Calculated properties

Mn incorporated on the Ga sublattice (Mn_Ga) in zinc-blende GaAs (F-43m) (charge -1, spin 5/2, about Td symmetry, nucleus: As with 4 Ga at 2.45 to 2.46 Å, 10.13 Å from the atom with the most spin, mean of 12 alike) was studied in PBEsol on HSE06 geometries, where its C_Q(⁷⁵As) equals -3.17 MHz and its site spin magnetisation (Voronoi-cell integration) equals 0.003 electrons.